DFT results

Compound & Space group & Case & Functional & Remark & Result & experiment \\
\hline
Zn$_{2}$Mg$_{3}$O$_{5}$ & Immm, orthorhombic & - & DFT (PBE) & - & cell parameter a 3.036 Å; b-axis lattice constant 4.281 Å; c-axis length 15.14 Å & - \\
GeBiSbTe4 & No. 160 & P atom occupying a Te lattice site (next to 3 Bi), 1 in 16 & DFT-LDA & doubtful: it includes the strain energy of another functional's geometry & substitutional energy 0.83 eV & - \\
MoHfTi$_{2}$C$_{4}$ & P2/m, monoclinic & neutral hafnium-on-molybdenum antisite, 32-atom supercell & DFT (PBE) & - & electronic density of states near the Fermi level (within about 0.4 eV) 0.320 states/eV per atom & - \\
W$_{4}$Te$_{5}$Se$_{3}$ & - & isolated sheet & HSE06@PBE & - & computed band gap E$_{g}$ 1.74 eV & - \\
NbTiSi$_{4}$ & Pmma, orthorhombic & - & DFT (PBEsol) & - & formation energy from the elements -0.59 eV per atom & - \\
dititanium carbide (Ti$_{2}$C) & Fd-3m, cubic & (001)-oriented surface, slab thickness = 8.6 Å & SevenNet-0 (machine-learned potential) & - & surface energy per unit area 1.83 J/m² & - \\
(001) Bi$_{2}$Fe$_{2}$CuAu surface & P-4m2, tetragonal & slab thickness = 15.2 Å & SevenNet-l3i5 (machine-learned potential) & - & surface energy per unit area 0.48 J/m² & - \\
(11-20) Al$_{2}$Ga$_{3}$P$_{5}$ surface & R3m, rhombohedral & slab thickness = 7.8 Å & DFT (PBE) & - & E$_{vac}$ − E$_{CBM}$ 4.20 eV & - \\
(010) In$_{3}$AgNa$_{2}$S$_{6}$ surface & C2/m, monoclinic & slab thickness = 17.0 Å & HSE06@PBE & - & computed band gap E$_{g}$ 2.16 eV & - \\
Sn$_{2}$Hf$_{2}$TeS$_{3}$Se$_{4}$ & P1, triclinic & - & DFT (PBEsol) & doubtful & directional harmonic mean hole mass ⟨1/m$_{h}$*⟩⁻¹ 2.329 m0 & - \\
antimonselite (antimony(III) selenide) & - & isolated sheet, 2 ML & HSE06@PBE & - & E$_{vac}$ − E$_{CBM}$ 4.23 eV & Sb2Se3 (Pnma): electron affinity 4.15 eV \\
Ga$_{2}$InAl$_{3}$P$_{2}$Sb$_{4}$ & C2, monoclinic & - & r2SCAN+rVV10 & doubtful: it includes the strain energy of another functional's geometry & energy relative to the composition-weighted average of In$_{2}$GaPSb$_{2}$ and Al$_{2}$GaPSb$_{2}$ in their I-4m2 forms -0.014 meV/atom & - \\